{"formula": "CNa4Se2SiZn4", "sg": "#107", "xc": "PW91", "direction-averaged hole mass m_h (harmonic mean) [m_e]": 1.408}
{"formula": "AsB", "sg": "#194", "case": "isolated sheet, 2 ML", "xc": "rev-vdW-DF2", "remark": "doubtful: the gap is so narrow that the bands may be inverted", "direction-averaged hole mass m_h (harmonic mean) [m_e]": 0.128}
{"formula": "lead tungsten oxide (Pb2WO5)", "sg": "#12", "xc": "PBE", "direction-averaged hole mass m_h (harmonic mean) [m_e]": 2.380}
{"formula": "MoSe3TeW", "sg": "#31", "xc": "r²SCAN+rVV10", "direction-averaged hole mass m_h (harmonic mean) [m_e]": 1.007}
{"formula": "S4Se5", "sg": "#1", "xc": "PBE+D3(BJ)", "remark": "doubtful", "direction-averaged hole mass m_h (harmonic mean) [m_e]": 0.389}
{"formula": "KLaZr2O6", "sg": "I-42m", "xc": "PBEsol", "direction-averaged hole mass m_h (harmonic mean) [m_e]": 1.289}
{"formula": "indium aluminum gallium oxide (InAl2GaO6)", "sg": "#146", "xc": "PBEsol", "remark": "doubtful", "direction-averaged hole mass m_h (harmonic mean) [m_e]": 1.691}
{"formula": "BN", "sg": "#187", "case": "isolated sheet, 1 ML", "xc": "PW91", "direction-averaged hole mass m_h (harmonic mean) [m_e]": 0.645}
{"formula": "Ti4N4SO", "sg": "Cm", "xc": "PBEsol+U", "direction-averaged hole mass m_h (harmonic mean) [m_e]": 3.078}
{"formula": "GeN4O2Si2Ti", "sg": "#1", "xc": "PBEsol", "remark": "doubtful", "direction-averaged hole mass m_h (harmonic mean) [m_e]": 3.198}
{"formula": "Ti2NiPtSi2", "sg": "P-4m2", "xc": "PBE", "remark": "doubtful", "direction-averaged hole mass m_h (harmonic mean) [m_e]": 0.890}
{"formula": "SSe5Sn3", "sg": "#8", "case": "isolated sheet, 2 ML", "xc": "r²SCAN+D3(BJ)", "direction-averaged hole mass m_h (harmonic mean) [m_e]": 0.360}
{"formula": "Mg6SSe2Te3", "sg": "#189", "xc": "PBE", "remark": "doubtful", "direction-averaged hole mass m_h (harmonic mean) [m_e]": 0.327}
{"formula": "Ca3S2Se", "sg": "#187", "xc": "r²SCAN+rVV10", "direction-averaged hole mass m_h (harmonic mean) [m_e]": 0.732}
{"formula": "GeH", "sg": "P-3m1", "case": "sheet, 2 layers", "xc": "MS2", "direction-averaged hole mass m_h (harmonic mean) [m_e]": 0.132}
{"formula": "RbSn4P3O12", "sg": "F-43c", "xc": "PBEsol", "remark": "doubtful", "direction-averaged hole mass m_h (harmonic mean) [m_e]": 3.542}